First-principles data

Calculations on BiLiPb$_2$Se$_4$ (P2/m) with r2SCAN+rVV10 yield a m$_h$ at 13° to the (001) plane normal of 0.38 m_0, a hole effective mass along the b axis of 0.80 m_0 and a hole band mass in a direction inclined at 13° to [100] of 0.81 m_0.